compound, case, theory, remark, ¹⁷O C_Q [MHz]
"indium gallium oxide (amorphous, 3 In per 1 Ga)", "O atom (bonded to 4 In; 3.36 Å from the defect) at two interstitial H from a split H2 (charge 0; as one H on metal and a hydroxyl; the metals nearest to either H are In at 1.9 Å, In at 2.4 Å, Ga at 2.4 Å, In at 2.5 Å and In at 2.9 Å)", HSE06 on r2SCAN geometries, "such values missed their lab check; a learned potential made the glass; the sign means little, as η is near 1", -2.23